DFT results

zinc blende gallium monoarsenide (space group F-43m, No. 216), boron substituting for gallium adjacent to a gallium-site vacancy (B_Ga–V_Ga), charge -1, spin 1, about Cs symmetry, nucleus: As with 3 Ga at 2.44 to 2.46 Å, 3.78 Å from the atom with the most spin, mean of 2 alike by HSE06 (remark: the isotropic part lacks core polarization; in a test radical the isotropic part was over 25% off the all-electron value) -> isotropic part of the ⁷⁵As hyperfine interaction 227 MHz, ⁷⁵As anisotropic hyperfine constant b (A∥ = a + 2b) 60.1 MHz